Simulation summary

HfO2(-111) (monoclinic, clean surface), surface Hf atom (bonded to 6 O, and to O of the adsorbate; 0.8 Å below the adsorbate-free surface's top heavy atom) beside intact adsorbed Si(OEt)4, 0.76 nm⁻² coverage | PBEsol ΔSCF on r²SCAN+rVV10 geometries (remark: its lab check passed, but had no case like this; less sure for a transition metal in a compound) | Hf 4f7/2 BE shift from the substrate signal -0.13 eV